The band of the symmetric C-H stretch of CH3 bonded to Si (3 modes per cell) at the reacting site after the step O-H* + SiMe3(NMe2) → O-SiMe3* + HNMe2 on α-quartz SiO2(0001) with 9.7 geminal silanols per nm² (1.4 nm² cell) was studied in r2SCAN+rVV10 (remark: not checked against measurements; the product may have lower forms), where its per-cell infrared absorption intensity for light polarized normal to the surface equals 2.8 km/mol. Within r2SCAN+rVV10, the band of the wag of BH2 bonded to C and Si (one mode per cell) at the reacting site after the step BH3(g) → BH2* + H* (at the two atoms of one dimer (bare Si and bare C)) on clean Si(001)-(2×1) surface (2.4 nm² cell) (remark: not checked against measurements; the product may have lower forms) is found to have a per-cell infrared absorption intensity for light polarized normal to the surface of 3.2 km/mol. Within r2SCAN+rVV10, the band of the N-H stretch of hydrogen-bonded NH2 bonded to Si (the lower in wavenumber of 2 such; one mode per cell) at the reacting site after the step N-HfCl(NH2)2* + NH3 → N-Hf(NH2)3* + HCl (earlier: HfCl4 binds at N-H and loses Cl as HCl, then NH3 replaces the grafted group's Cl with NH2, releasing HCl (twice)) on β-Si<sub>3</sub>N<sub>4</sub>(0001) (NH<sub>2</sub>: 6.0 nm⁻², NH: 6.0 nm⁻²) (1.5 nm² cell) (remark: not checked against measurements; the product may have lower forms) is found to have a per-cell infrared absorption intensity for light polarized normal to the surface of 100 km/mol.